Computed values

tetragonal TlRbI₂ [No. 123] by r²SCAN+rVV10 → I 5p-band center vs. VBM (occupied states) -1.06 eV
Rb3Tl2AgCl6 [C2/m] by r²SCAN+rVV10 → Ag 4d-band center vs. VBM (occupied states) -1.16 eV, occupation n_3p per Cl atom 5.6, Cl 3p-band center vs. VBM (occupied states) -1.77 eV
orthorhombic In₂Cs₃Sb₃ [No. 63] by r²SCAN+rVV10 → Sb 5s-band center vs. VBM (occupied states) -8.85 eV, occupation n_5p per Sb atom 3.9, Sb 5p-band center vs. VBM (occupied states) -1.94 eV
triclinic AlK₃As₂ [No. 2] by r²SCAN+rVV10 → As 4p-band center vs. VBM (occupied states) -1.53 eV
LaPoBr [Pnma] by r²SCAN+rVV10 → Br 4p-band center vs. VBM (occupied states) -4.32 eV
monoclinic ZrInAgTe₃ [No. 11] by r²SCAN+rVV10 → Zr 4d-band center vs. VBM (occupied states) -3.13 eV, occupation n_5s per Te atom 1.8, Te 5s-band center vs. VBM (occupied states) -11.70 eV, occupation n_5p per Te atom 4.4, Te 5p-band center vs. VBM (occupied states) -3.18 eV
monoclinic AgTl₂K₃I₆ [No. 12] by r²SCAN+rVV10 → Ag 4d-band center vs. VBM (occupied states) -2.23 eV, occupation n_5p per I atom 5.5, I 5p-band center vs. VBM (occupied states) -1.32 eV
monoclinic AmRb₂Br₆ [No. 12] by r²SCAN+rVV10 → Br 4p-band center vs. VBM (occupied states) -1.62 eV
tetragonal MgYbK₂As₂ [No. 115] by r²SCAN+rVV10 → As 4s-band center vs. VBM (occupied states) -10.90 eV, occupation n_4p per As atom 4.4, As 4p-band center vs. VBM (occupied states) -2.75 eV
Cs2Ga6Ge3Te14 [P-3m1] by r²SCAN+rVV10 → Ge 4s-band center vs. VBM (occupied states) -8.27 eV, occupation n_4p per Ge atom 2.4, occupation n_5s per Te atom 1.7, Te 5s-band center vs. VBM (occupied states) -10.79 eV, occupation n_5p per Te atom 4.3, Te 5p-band center vs. VBM (occupied states) -2.29 eV
Ba2ThI8 [C2/m] by r²SCAN+rVV10 → I 5p-band center vs. VBM (occupied states) -1.35 eV
monoclinic Sc₃KTe₅ [No. 12] by r²SCAN+rVV10 → Te 5p-band center vs. VBM (occupied states) -2.34 eV
monoclinic Ga₂Na₂As₃ [No. 14] by r²SCAN → As 4p-band center vs. VBM (occupied states) -2.11 eV
monoclinic PuKCl₆ [No. 12] by r²SCAN+rVV10 → Cl 3p-band center vs. VBM (occupied states) -1.60 eV
tetragonal AcRbTe₄ [No. 125] by r²SCAN+rVV10 → Te 5s-band center vs. VBM (occupied states) -10.95 eV, occupation n_5p per Te atom 4.4, Te 5p-band center vs. VBM (occupied states) -2.48 eV
monoclinic Np₂KRb₃Te₆ [No. 12] by r²SCAN+rVV10 → Np 5f-band center vs. VBM (occupied states) -1.08 eV, occupation n_5s per Te atom 1.7, Te 5s-band center vs. VBM (occupied states) -9.84 eV, occupation n_5p per Te atom 4.7, Te 5p-band center vs. VBM (occupied states) -1.39 eV